{"formula": "Ga3Na2KTe6", "sg": "C2/m, monoclinic", "xc": "GGA-PBEsol", "remark": "doubtful: the cell and its end members may not have kept one structure", "mixing enthalpy with respect to R-3m NaGaTe2 and R-3m KGaTe2 [meV per atom]": 6.118}
{"formula": "HfTiSe2Te2", "sg": "P3m1", "case": "Sb substituting for Te (site 1 of 4), 1 in 12", "xc": "vdW-DF-cx", "remark": "doubtful: it includes the strain energy of another functional's geometry", "energy of substitution [eV]": 1.24}
{"formula": "Cu5CoY6(001) surface", "sg": "Immm, orthorhombic", "case": "slab thickness = 21.6 Å", "xc": "r2SCAN+rVV10", "work function [eV]": 3.31}
{"formula": "CrInCuS4", "sg": "Imma, orthorhombic", "case": "Fe-for-Cu substitution (Fe_Cu), substitution level 1/4", "xc": "r²SCAN", "energy of substitution [eV]": -0.95}
{"formula": "RhSc6As2(10-10) surface", "sg": "P-62m, hexagonal", "case": "slab thickness = 6.3 Å", "xc": "r²SCAN", "mean nearest-neighbour distance [Å]": 2.669, "extent of the slab's atomic coordinates along the surface normal [Å]": 4.821, "shortest nearest-neighbor distance [Å]": 2.645}
{"formula": "PbZrO3 (lead zirconate)", "sg": "P2_1/c, monoclinic", "xc": "r2SCAN+rVV10", "calculated largest spacing between adjacent energy levels near the Fermi level [eV]": 3.363, "calculated energy of the lowest unoccupied state relative to the highest occupied state [eV]": 3.363}
{"formula": "IrSr3N3(0001) surface", "sg": "P6_3/m, hexagonal", "case": "slab thickness = 10.5 Å", "xc": "r²SCAN", "mean nearest-neighbour distance [Å]": 2.195, "extent of the slab's atomic coordinates along the surface normal [Å]": 7.887, "shortest nearest-neighbor distance [Å]": 1.854}
{"formula": "Ag2ZrHf(110) surface", "sg": "P4mm, tetragonal", "case": "slab thickness = 7.3 Å", "xc": "GGA-PBEsol", "surface formation energy [J/m2]": 1.75}
{"formula": "kurgantaite (CaSrH2B5O10Cl)", "case": "Al-for-B substitution (Al_B) (site 5 of 5), substitution level 1/10", "xc": "v2-sregTM", "calculated largest spacing between adjacent energy levels near the Fermi level [eV]": 5.179, "calculated energy of the lowest unoccupied state relative to the highest occupied state [eV]": 5.179}
{"formula": "Ti2CaSrN4", "sg": "P4mm, tetragonal", "case": "neutral Ti vacancy defect (Vac_Ti) (site 1 of 2), supercell size: 32 atoms", "xc": "r²SCAN", "remark": "doubtful: the moment doesn't fit the electron count, so bands are partly filled on this k-mesh", "total spin moment m_s of the cell [Bohr magnetons]": 3.852, "highest spin moment of any atom [Bohr magnetons]": 0.717}
{"formula": "SnCdGeO5", "sg": "C2/c, monoclinic", "case": "neutral Sn vacancy defect (Vac_Sn), 32-atom cell, chemical potentials of the pure elements", "xc": "GGA-PBEsol", "E_f [eV]": 11.56}
{"formula": "Al4RhIr2Ca", "sg": "R-3m, rhombohedral", "xc": "PBEsol+DMFT", "largest paramagnetic-state d-shell local moment at long times [Bohr magnetons]": 0.020, "largest instantaneous d-shell magnetic moment [Bohr magnetons]": 1.103, "mass enhancement factor": 1.012}
{"formula": "LuSeO3F(100) surface", "sg": "P2_1/m, monoclinic", "case": "slab thickness = 8.5 Å", "xc": "r²SCAN", "CBM depth below vacuum [eV]": 3.13}
{"formula": "PtY3Mg3Si2", "sg": "P-62m, hexagonal", "case": "neutral Pt on the Mg site (Pt_Mg), supercell size: 27 atoms", "xc": "r2SCAN+D3(BJ)", "near-Fermi-level density of states (DOS, window half-width ≈ 0.4 eV) [states/eV per atom]": 0.399}
{"formula": "β-As2Te3", "sg": "R-3m", "case": "sheet, 3 layers", "xc": "HSE06+D3", "cleaving energy [J/m2]": 0.30}
{"formula": "RuRb2Cl5Br(100) surface", "sg": "I4mm, tetragonal", "case": "slab thickness = 3.5 Å", "xc": "GGA-PBEsol", "near-Fermi-level density of states (DOS, window half-width ≈ 0.2 eV) [states/eV per atom]": 0.837, "degree of spin polarisation around E_F [%]": -100, "highest spin moment of any atom [Bohr magnetons]": 1.320}
{"formula": "NiAl3 (nickel trialuminide)", "sg": "Pmmm, orthorhombic", "case": "neutral Al vacancy defect (Vac_Al) (next to 10 Al and 2 Ni), supercell size: 32 atoms", "xc": "AM05", "near-Fermi-level density of states (DOS, window half-width ≈ 0.4 eV) [states/eV per atom]": 0.402}
{"formula": "LaIrAl3", "sg": "I4mm", "case": "(100) surface, 10.7 Å film", "xc": "r2SCAN+D3(BJ)", "near-Fermi-level density of states (DOS, window half-width ≈ 0.2 eV) [states/eV per atom]": 0.674}
{"formula": "Ti2CoNi2Si4", "sg": "P3m1", "case": "neutral Ni-on-Co antisite, 36-atom cell, from the pure elements", "xc": "LDA", "remark": "doubtful: it includes the strain energy of another functional's geometry", "E_f [eV]": -0.02}
{"formula": "BiLa3Se2", "sg": "P-3m1, trigonal", "xc": "SevenNet-l3i5 (machine-learned potential)", "Hill shear modulus [GPa]": 25.23, "VRH Young's modulus [GPa]": 66.57, "elastic stiffness coefficient c11 [GPa]": 92.41, "elastic stiffness coefficient c12 [GPa]": 36.99, "elastic stiffness coefficient c13 [GPa]": 53.64, "elastic stiffness coefficient c33 [GPa]": 80.19}
{"formula": "SnTa3", "sg": "P4/mmm, tetragonal", "xc": "r2SCAN+SOC", "near-Fermi-level density of states (DOS, window half-width ≈ 0.4 eV) [states/eV per atom]": 0.653}
{"formula": "CaGa2SiN4", "sg": "I-42m", "case": "(100) surface, 7.4 Å film", "xc": "HSE", "calculated VBM–CBM gap [eV]": 1.13}
{"formula": "W4VO12", "sg": "I4/mmm, tetragonal", "xc": "PBEsol+DMFT", "largest paramagnetic-state d-shell local moment at long times [Bohr magnetons]": 2.810, "largest instantaneous d-shell magnetic moment [Bohr magnetons]": 2.922}
{"formula": "HgCdSTe", "sg": "Pm, monoclinic", "case": "neutral Te on the S site (Te_S) (next to 2 Cd and 2 Hg), supercell size: 24 atoms", "xc": "HSEsol+SOC", "calculated largest spacing between adjacent energy levels near the Fermi level [eV]": 0.283, "calculated energy of the lowest unoccupied state relative to the highest occupied state [eV]": 0.283}